Calculated properties

PBE+SOC gives GeSi2O6 (C2) an atomic volume of 13.6 Å3/atom.
MACE-MPA-0 (machine-learned potential) gives Ba2ZrTiO6 (#123) (started as P4/mmm) an atomic volume of 14.2 Å3/atom.